Computed values

Cu3 Ni1 (Pmmm, orthorhombic), -3.6% equibiaxial strain in (001); GGA-PBE; average DOS within approximately ±0.2 eV of the Fermi level 0.489 states/eV per atom; average Fermi velocity 5.194 10⁵ m/s; mean in-plane normal stress in the tension-positive convention -9.680 GPa
Al4 As1 N1 P2 (Amm2, orthorhombic), P = 8 GPa; PET-OMAD-S (machine-learned potential); volume per atom 16.7 Å³ per atom
MgCuVF6 (P-31c); PBE+U; net spin moment 0.22 μB/atom
Cu3 Mg1 Pd1 V3 (P4mm, tetragonal), +1.2% equibiaxial strain in (001); GGA-PBEsol; ε⊥ (normal to the (001) plane) -1.649 %
Li2V3O4F4 (Pm); r2SCAN meta-GGA; largest local magnetic moment (spin contribution) 1.850 μB
O6 Si2 Ti1 (C2, monoclinic), +0.5% equibiaxial strain in (100); MACE-MPA-0 (machine-learned potential); strain energy per atom 0.174 meV per atom; mean in-plane normal stress in the tension-positive convention 0.358 GPa
WMoSe2Te2 (P3m1); r2SCAN+rVV10; calculated band gap 0.70 eV
Ga2 La1 (P6/mmm, hexagonal); GGA-PBEsol; a 4.274 Å; c-axis length 4.378 Å; calculated density 6.675 g cm⁻³; average nearest-neighbor distance ⟨dNN⟩ 2.744 Å [measured: a = 4.32, c = 4.416 Å (AlB2 type)]